Simulation summary

| Compound | Space group | Method | Remark | Energy of formation [eV per atom] |
|---|---|---|---|---|
| NbZr₂TiSi₄ | Pm | SevenNet-0 (machine-learned potential) | - | -0.83 |
| HfTiWC | P-6m2 | vdW-DF2 | doubtful: it includes the strain energy of another functional's geometry | -0.16 |